compound	space group	case	method	remark	result
zinc indium iron oxide (Zn$_3$InFeO$_6$)	R3m	neutral vacancy on the O sublattice (site 4 of 6), 33-site supercell	DFT (PBEsol)	not the ground state	electronic density of states near the Fermi level (within about 0.4 eV) 0.246 states/eV per atom; degree of spin polarisation around E$_F$ -56.62 %; total magnetic moment per cell 8.37 μ_B; largest single-site spin moment (m$_{max}$) 2.561 μ_B
Mn2Fe5Ni7	P4/mmm	Ag substituting for Ni (site 2 of 4), 14.3% Ag	TM	-	electronic density of states near the Fermi level (within about 0.4 eV) 0.889 states/eV per atom; degree of spin polarisation around E$_F$ -14.66 %; largest single-site spin moment (m$_{max}$) 2.957 μ_B
ScAgZn2	F-43m	Pd substituting for Ag, 1 in 8	SG4	-	electronic density of states near the Fermi level (within about 0.4 eV) 0.444 states/eV per atom
intermetallic Pd$_2$CuSn	P4/mmm	Pb incorporated on the Sn sublattice, doped with 25% lead	TM	-	electronic density of states near the Fermi level (within about 0.4 eV) 0.389 states/eV per atom
tungsten cobalt nickel silicide (WCo$_4$NiSi$_9$)	R3m	-	optB88-vdW	-	electronic density of states near the Fermi level (within about 0.4 eV) 0.321 states/eV per atom
intermetallic Ba$_2$LaPd$_4$Sn$_3$	C222	Ca incorporated on the Ba sublattice, 1/6 substitution	r²SCAN+SOC	-	electronic density of states near the Fermi level (within about 0.4 eV) 0.558 states/eV per atom
double perovskite MoCoSr$_2$O$_6$	I4/m	La incorporated on the Sr sublattice, 1/6 substitution	AM05	not the ground state	electronic density of states near the Fermi level (within about 0.4 eV) 0.314 states/eV per atom; degree of spin polarisation around E$_F$ -84.28 %; total magnetic moment per cell 8 μ_B; largest single-site spin moment (m$_{max}$) 2.474 μ_B
Sc$_5$TeSe$_5$	P$\bar{1}$	neutral vacancy on the Se sublattice (site 1 of 3), 33-site supercell	DFT (PBEsol)	-	electronic density of states near the Fermi level (within about 0.4 eV) 0.567 states/eV per atom
ordered Zr$_{0.75}$Ti$_{0.25}$N	Cmmm	neutral vacancy on the N sublattice (next to 1 Ti and 5 Zr), 32-site supercell	HSE06 hybrid DFT	-	electronic density of states near the Fermi level (within about 0.4 eV) 0.304 states/eV per atom
φ-Al$_{10}$Mn$_3$	-	Co incorporated on the Al sublattice (12-fold site), 1/20 substitution	r2SCAN meta-GGA	-	electronic density of states near the Fermi level (within about 0.4 eV) 0.445 states/eV per atom; degree of spin polarisation around E$_F$ -26.15 %; total magnetic moment per cell 14.43 μ_B; largest single-site spin moment (m$_{max}$) 2.501 μ_B
manganese selenide	R$\bar{3}$m	-	MS1	not the ground state; doubtful: the average over energy may be far from the value at the Fermi level itself, and can even change the other way	electronic density of states near the Fermi level (within about 0.4 eV) 0.462 states/eV per atom
Ru$_2$LaGeN	Cmcm	neutral vacancy on the La sublattice, 30-site supercell	optB88-vdW	-	electronic density of states near the Fermi level (within about 0.4 eV) 0.615 states/eV per atom
lanthanum palladium aluminum silicide (LaPd$_2$Al$_4$Si)	P4/nmm	neutral vacancy on the Pd sublattice (8-fold site), 32-site supercell	HSE06 hybrid DFT	-	electronic density of states near the Fermi level (within about 0.4 eV) 0.303 states/eV per atom
Ag$_3$Y$_3$Si$_2$Ge	P$\bar{6}$2m	-	r2SCAN meta-GGA	-	electronic density of states near the Fermi level (within about 0.4 eV) 0.160 states/eV per atom
intermetallic SrMg$_8$Ir$_4$	I4/mmm	neutral B interstitial, 52-site supercell	LAK	doubtful: the cells may differ in a second way, such as a distortion that only some of them made, so their differences needn't come from the stated change	electronic density of states near the Fermi level (within about 0.4 eV) 0.541 states/eV per atom
ordered Mg$_{1.5}$Cd$_{0.5}$IrSi	Cm	-	r2SCAN meta-GGA	-	electronic density of states near the Fermi level (within about 0.4 eV) 0.205 states/eV per atom
platinum cadmium phosphide (Pt$_5$CdP)	P4/mmm	Al incorporated on the Cd sublattice, 1/4 substitution	r²SCAN+D3(BJ)-ATM	-	electronic density of states near the Fermi level (within about 0.4 eV) 0.350 states/eV per atom
L12 AgPt$_3$	-	Ca incorporated on the Ag sublattice, 1/8 substitution	r²SCAN+SOC	-	electronic density of states near the Fermi level (within about 0.4 eV) 0.848 states/eV per atom
intermetallic Sc$_{12}$In$_3$Sn	P4/mmm	Si incorporated on the In sublattice (site 1 of 2), 1/6 substitution	HSE06 hybrid DFT	doubtful: the average over energy may be far from the value at the Fermi level itself, and can even change the other way	electronic density of states near the Fermi level (within about 0.4 eV) 1.220 states/eV per atom
fluorite-type In$_2$Pt	-	Pb incorporated on the Pt sublattice, 1/8 substitution	HSE06 hybrid DFT	-	electronic density of states near the Fermi level (within about 0.4 eV) 0.301 states/eV per atom
intermetallic ZrNbMo	Imma	-	DFT (PBEsol)	-	electronic density of states near the Fermi level (within about 0.4 eV) 1.046 states/eV per atom; shear modulus (VRH average) 54.19 GPa; E$_{VRH}$ 147.3 GPa; Hill-averaged Poisson ratio 0.359
La$_6$Ge$_2$AsTe$_3$	P$\bar{1}$	neutral vacancy on the La sublattice (next to 2 As, 1 Ge and 3 Te), 36-site supercell	r2SCAN meta-GGA	doubtful: the average over energy may be far from the value at the Fermi level itself, and can even change the other way	electronic density of states near the Fermi level (within about 0.4 eV) 0.276 states/eV per atom
titanium monoxide	P$\bar{6}$2m	Fe incorporated on the Ti sublattice (6-fold site), 1/18 substitution	SOGGA11	doubtful: the average over energy may be far from the value at the Fermi level itself, and can even change the other way	electronic density of states near the Fermi level (within about 0.4 eV) 0.235 states/eV per atom
intermetallic Ag$_{12}$Ga$_3$Sn	P4/mmm	Pb incorporated on the Ga sublattice (site 2 of 2), 1/6 substitution	r2SCAN meta-GGA	-	electronic density of states near the Fermi level (within about 0.4 eV) 0.299 states/eV per atom